{"formula": "pristine (110) facet of rutile-type TiO2", "case": "surface Ti atom (bonded to 5 O, and to N of the adsorbate; 1.2 Å below the adsorbate-free surface's top heavy atom; one of 2 alike) beside reacted Hf(NMe2)4 (split into C6H18HfN3 (on O and Ti) and C2H6N (on Ti)), coverage = 0.87/nm2", "xc": "r²SCAN ΔSCF on r²SCAN+rVV10 geometries", "remark": "its lab check passed, but had no case like this; other products may be lower; less sure, as electrons probably drifted into a level that the hole pulls down; less sure for a transition metal in a compound", "core-level Ti 2p3/2 binding-energy shift (relative to the substrate's own line) [eV]": 0.03, "final-state (screening) part of the Ti 2p3/2 shift (relative to the substrate's own line) [eV]": -0.14}